DFT results

AMSET without the carriers' screening of phonons (r2SCAN's bands fitted to HSE06's, with spin-orbit coupling) run on Mg2TaN3 [Cmc21] finished: AMSET hole drift mobility at T = 900 K = 1 cm² V⁻¹ s⁻¹, AMSET-calculated p-type power factor maximized over carrier concentration at 900 K = 6.8 μW/(cm K²), Seebeck coefficient calculated with AMSET at 900 K and a hole concentration of 10¹⁹ cm⁻³ = 594 μV/K, figure of merit zT at 900 K and optimal hole doping, using an assumed value of κl = 0.51, hole drift mobility along the second-best axis at T = 900 K from AMSET = 1 cm² V⁻¹ s⁻¹, Fröhlich scattering rate for holes in the pristine material at 900 K = 366.9 per ps
vdW-DF3-opt2 run on monoclinic tantalum(IV) telluride [C2/m, #12] finished: net magnetic moment μ = 0.00 μ_B/atom
r2SCAN+U run on monoclinic Li4O12V7 [P2_1, #4] finished: E_f = -2.43 eV atom⁻¹
r²SCAN run on tetragonal As2Ni7Zn [I4/mmm, #139] finished: spectral width of the hyperbolic region = 0.00 eV, C*ab = 7, lightness in CIE L*a*b* colour space = 82, a* = 0.00, CIELAB b* = 7, minimum principal-axis plasma energy ħω_p,min = 3.78 eV
r²SCAN run on tetragonal C2NbZr [I4_1/amd, #141] finished: median-to-maximum ratio of the plasma frequencies along the three principal axes = 1, flat-surface absorptance averaged over the solar spectrum = 48 %, luminous transmittance in daylight (10 nm film) = 48 %, negative of the ratio of the real to the imaginary part of the permittivity at 633 nm = 0.00, reflectance at 633 nm = 28 %, reflectance contrast between polarisations at 633 nm = 1 points
r²SCAN run on monoclinic CuPtTb2 [P2_1/m, #11] finished: E_f = -0.87 eV atom⁻¹
r²SCAN run on orthorhombic OTi2Zr [Cmmm, #65] finished: atomic volume = 14.8 Å³/atom
r2SCAN, from the Fermi surface run on CoAl4 [Cmmm] finished: average plasma frequency = 4.68 eV